Simulation summary

- NaLuW2O8 (space group C2/c): DFT (PBEsol) density 7.66 g/cm³
- Ag₅Pb₂O₆ (space group P3̄1m): DFT (r2SCAN) density 8.80 g/cm³, energy above competing phases -10 meV/atom, cohesive energy 3.42 eV/atom, states at Fermi level 0.10 per eV per atom
- Ba2BiNbO6 (space group I4/m): DFT (r2SCAN) density 7.09 g/cm³, energy above competing phases 23 meV/atom, cohesive energy 5.68 eV/atom
- Fe₃Co₂ (space group Pnma): DFT (PBE) density 8.22 g/cm³, energy above competing phases 18 meV/atom, cohesive energy 5.00 eV/atom, states at Fermi level 0.57 per eV per atom
- defect chalcopyrite ZnGa2Te4 (space group I-4): r²SCAN+rVV10 density 5.64 g/cm³, energy above competing phases -17 meV/atom, cohesive energy 2.98 eV/atom; vs experimental value: density = 5.67 g/cm³ (defect chalcopyrite, structure assignment uncertain)
- FrBaSb (space group P4/nmm): r²SCAN+rVV10 density 5.10 g/cm³, energy above competing phases 41 meV/atom
- Sr₂FeMoO₆ (space group P2₁/c): r²SCAN+U density 5.62 g/cm³, energy above competing phases 5 meV/atom; vs experimental value: Sr2FeMoO6 (double perovskite, P4/mmm): density = 5714 kg/m³
- Lu₂Pt₃Ge (space group P6₃/mmc): DFT (r2SCAN) density 15.66 g/cm³, energy above competing phases 69 meV/atom, cohesive energy 6.06 eV/atom, states at Fermi level 0.24 per eV per atom
- TlCu₂NbS₄ (space group Pbcm): r²SCAN+rVV10 density 5.09 g/cm³, energy above competing phases 0 meV/atom, cohesive energy 4.44 eV/atom
- MnRh3C (space group Pm-3m): DFT (r2SCAN) density 9.55 g/cm³, cohesive energy 5.56 eV/atom, states at Fermi level 0.402 per eV per atom
- Pb₂FeWO₆ (space group R3̄): r²SCAN+rVV10 density 9.92 g/cm³, energy above competing phases 35 meV/atom, cohesive energy 5.45 eV/atom, states at Fermi level 0.22 per eV per atom
- Bi₂Sc₂Hf₃S₁₂ (space group R3): r²SCAN+rVV10 density 5.47 g/cm³, cohesive energy 5.20 eV/atom
- Rb₃TmS₃ (space group C2/m): DFT (r2SCAN) density 3.43 g/cm³, energy above competing phases 51 meV/atom
- BaCd(CO₃)F₂ (space group P6₃/m): DFT (r2SCAN) density 5.40 g/cm³, energy above competing phases 22 meV/atom, cohesive energy 5.11 eV/atom
- ZrIr₃B₂ (space group P6/mmm): DFT (PBE) density 14.57 g/cm³, energy above competing phases 70 meV/atom, cohesive energy 7.37 eV/atom, states at Fermi level 0.37 per eV per atom
- KAu₂Al₂ (space group I4/mmm), no spin: DFT (r2SCAN) density 7.35 g/cm³, cohesive energy 3.33 eV/atom, states at Fermi level 0.45 per eV per atom